Compound, Symmetry, Theory, Result
rhombohedral Ba4PtSe3, No. 166, derived from perturbation theory for the dielectric response (r²SCAN), largest principal refractive index 2.39; ⟨Z*⟩(Pt) -2.06 e
monoclinic ZrNI, No. 14, derived from perturbation theory for the dielectric response (r²SCAN), largest principal refractive index 2.65; largest principal Born effective charge of Zr 6.63 e
tetragonal LiBiSe2, No. 141, derived from perturbation theory for the dielectric response (r²SCAN), largest principal refractive index 5.22; ⟨Z*⟩(Bi) 8.11 e
monoclinic Bi2InS4Cl, No. 12, derived from perturbation theory for the dielectric response (r²SCAN), largest principal refractive index 3.15; ⟨Z*⟩(In) 4.04 e
monoclinic PdGeS3, No. 12, derived from perturbation theory for the dielectric response (r²SCAN), largest principal refractive index 3.05; ⟨Z*⟩(Pd) 0.78 e
monoclinic IrNbO2Cl4, No. 12, derived from perturbation theory for the dielectric response (r²SCAN), largest principal refractive index 2.61; largest principal Born effective charge of Nb 9.10 e
KAg2SbS4, I-42m, derived from perturbation theory for the dielectric response (r²SCAN), largest principal refractive index 2.55; ⟨Z*⟩(Sb) 3.17 e
rhombohedral AgScTe2, No. 166, derived from perturbation theory for the dielectric response (r²SCAN), largest principal refractive index 3.61; largest principal Born effective charge of Sc 4.77 e
tetragonal Hg2GeSe4, No. 82, derived from perturbation theory for the dielectric response (r²SCAN), largest principal refractive index 3.11; ⟨Z*⟩(Ge) 2.84 e
needle-like SrHfSe3, No. 62, derived from perturbation theory for the dielectric response (r²SCAN), largest principal refractive index 2.98; largest principal Born effective charge of Hf 7.04 e
K4HfTe3Cl2, C2/m, derived from perturbation theory for the dielectric response (r²SCAN), largest principal refractive index 2.36; largest principal Born effective charge of Hf 6.31 e
orthorhombic TaO2Br, No. 63, derived from perturbation theory for the dielectric response (r²SCAN), largest principal refractive index 2.37; largest principal Born effective charge of Ta 9.72 e